Calculated properties

When a Zn atom (neighbours O at 1.98, 2.01 and 2.02 Å; nearest metal Zn at 2.58 Å; 1.64 Å from the defect) with the most spin in its sphere at an O vacancy (charge +1; the missing O was bonded to 4 Zn; nearest metals Zn at 1.6 Å, Zn at 2.1 Å, Zn at 2.7 Å, Zn at 2.7 Å and Ga at 3.2 Å) in amorphous oxide of Ga and Zn in the atomic ratio 1:5 is calculated with DFT (r2SCAN) (remark: not checked against measurements; a learned potential made the glass; the isotropic part lacks core polarization; this form is never the stable one in HSE06), the Fermi contact term a_iso for ⁶⁷Zn is 288 MHz, the principal value of A(⁶⁷Zn) with the smallest magnitude is 275 MHz, the intermediate-magnitude principal value of the ⁶⁷Zn hyperfine tensor is 281 MHz and the principal value of A(⁶⁷Zn) with the largest magnitude is 309 MHz. When a Zn atom (neighbours O at 1.87, 2.01 and 2.17 Å; H at 1.63 Å; nearest metal Ga at 2.62 Å; 1.37 Å from the defect) at an O vacancy holding one H (charge 0; as H on metal; the missing O was bonded to 2 Ga and 2 Zn; nearest metals Zn at 1.4 Å, Ga at 1.9 Å, Ga at 2.3 Å, Zn at 2.6 Å and Zn at 3.0 Å) in In-Ga-Zn oxide (amorphous, 1:1:4 metal atomic ratio) is calculated with HSE06 on r2SCAN geometries (remark: not checked against measurements; a learned potential made the glass; the isotropic part lacks core polarization; this form is never the stable one in HSE06), the Fermi contact term a_iso for ⁶⁷Zn is -13.4 MHz, the principal value of A(⁶⁷Zn) with the smallest magnitude is -9.8 MHz, the intermediate-magnitude principal value of the ⁶⁷Zn hyperfine tensor is -12.6 MHz and the principal value of A(⁶⁷Zn) with the largest magnitude is -17.7 MHz. We ran HSE06 on r2SCAN geometries on a Zn atom (neighbours O at 1.94, 1.95, 1.96 and 2.21 Å; H at 1.78 Å; nearest metal Zn at 2.96 Å; 1.78 Å from the defect) at interstitial H (charge 0; as H on metal; nearest metals Zn at 1.8 Å, Zn at 1.8 Å, In at 2.1 Å, Zn at 2.9 Å and In at 3.5 Å) in amorphous In-Ga-Zn oxide (In:Ga:Zn = 5:1:6) (remark: a learned potential made the glass; the structure isn't a minimum in HSE06; the isotropic part lacks core polarization; this form is never the stable one in HSE06) and found that its Fermi contact term a_iso for ⁶⁷Zn is -32.0 MHz, its principal value of A(⁶⁷Zn) with the smallest magnitude is -22.8 MHz, its intermediate-magnitude principal value of the ⁶⁷Zn hyperfine tensor is -30.4 MHz and its principal value of A(⁶⁷Zn) with the largest magnitude is -42.8 MHz. When a Zn atom (neighbours O at 1.92, 1.93 and 1.93 Å; nearest metal Zn at 2.91 Å; 2.05 Å from the defect) at an O vacancy (charge +1; the missing O was bonded to 4 Zn; nearest metals Zn at 1.8 Å, Zn at 2.0 Å, Zn at 2.1 Å, Ga at 2.9 Å and Zn at 3.0 Å) in amorphous oxide of Ga and Zn in the atomic ratio 1:2 is calculated with DFT (r2SCAN) (remark: not checked against measurements; a learned potential made the glass; the isotropic part lacks core polarization; this form is never the stable one in HSE06), the Fermi contact term a_iso for ⁶⁷Zn is 59.5 MHz, the principal value of A(⁶⁷Zn) with the smallest magnitude is 55.6 MHz, the intermediate-magnitude principal value of the ⁶⁷Zn hyperfine tensor is 56.3 MHz and the principal value of A(⁶⁷Zn) with the largest magnitude is 66.4 MHz. When a Zn atom (neighbours O at 1.93, 1.94, 1.96 and 1.99 Å; nearest metal Ga at 3.02 Å; 4.93 Å from the defect) at an O vacancy (charge +1; the missing O was bonded to 2 Ga and 2 Zn; nearest metals Ga at 2.2 Å, Ga at 2.3 Å, Zn at 2.4 Å, Zn at 2.6 Å and Ga at 3.5 Å) in amorphous oxide of Ga and Zn in the atomic ratio 2:1 is calculated with LAK on r2SCAN geometries (remark: not checked against measurements; a learned potential made the glass; the isotropic part lacks core polarization; this form is never the stable one in HSE06), the Fermi contact term a_iso for ⁶⁷Zn is 9.0 MHz, the principal value of A(⁶⁷Zn) with the smallest magnitude is 8.4 MHz, the intermediate-magnitude principal value of the ⁶⁷Zn hyperfine tensor is 8.5 MHz and the principal value of A(⁶⁷Zn) with the largest magnitude is 10.1 MHz. When a Zn atom (neighbours O at 1.92, 1.97, 2.05 and 2.05 Å; H at 1.70 Å; nearest metal In at 2.91 Å; 1.7 Å from the defect) at interstitial H (charge 0; as H on metal; nearest metals Zn at 1.7 Å, Ga at 2.0 Å, Zn at 2.3 Å, Ga at 2.5 Å and Ga at 3.4 Å) in In-Ga-Zn oxide (amorphous, 1:1:2 metal atomic ratio) is calculated with LAK on r2SCAN geometries (remark: a learned potential made the glass; the structure isn't a minimum in HSE06; the isotropic part lacks core polarization; this form is never the stable one in HSE06), the Fermi contact term a_iso for ⁶⁷Zn is -46.5 MHz, the principal value of A(⁶⁷Zn) with the smallest magnitude is -30.1 MHz, the intermediate-magnitude principal value of the ⁶⁷Zn hyperfine tensor is -44.2 MHz and the principal value of A(⁶⁷Zn) with the largest magnitude is -65.2 MHz. We ran DFT (r2SCAN) on a Zn atom (neighbours O at 1.98, 2.02, 2.07, 2.09 and 2.26 Å; nearest metal Zn at 2.87 Å; 4.93 Å from the defect) at an O vacancy (charge +1; the missing O was bonded to 1 In and 2 Ga; nearest metals In at 1.4 Å, Ga at 1.8 Å, Ga at 3.2 Å, Ga at 3.3 Å and Ga at 3.4 Å) in In-Ga-Zn oxide (amorphous, 1:4:1 metal atomic ratio) (remark: not checked against measurements; a learned potential made the glass; the isotropic part lacks core polarization; this form is never the stable one in HSE06) and found that its Fermi contact term a_iso for ⁶⁷Zn is 12.9 MHz, its principal value of A(⁶⁷Zn) with the smallest magnitude is 12.0 MHz, its intermediate-magnitude principal value of the ⁶⁷Zn hyperfine tensor is 12.3 MHz and its principal value of A(⁶⁷Zn) with the largest magnitude is 14.5 MHz. When a Zn atom (neighbours O at 1.90, 1.99 and 1.99 Å; nearest metal Zn at 2.65 Å; 1.78 Å from the defect) at an O vacancy (charge +1; the missing O was bonded to 1 Ga and 3 Zn; nearest metals Zn at 1.8 Å, Zn at 1.9 Å, Zn at 2.6 Å, Ga at 3.0 Å and In at 3.4 Å) in InGaZnO₄ (amorphous) is calculated with LAK on r2SCAN geometries (remark: not checked against measurements; a learned potential made the glass; the isotropic part lacks core polarization; this form is never the stable one in HSE06), the Fermi contact term a_iso for ⁶⁷Zn is 221 MHz, the principal value of A(⁶⁷Zn) with the smallest magnitude is 209 MHz, the intermediate-magnitude principal value of the ⁶⁷Zn hyperfine tensor is 213 MHz and the principal value of A(⁶⁷Zn) with the largest magnitude is 240 MHz.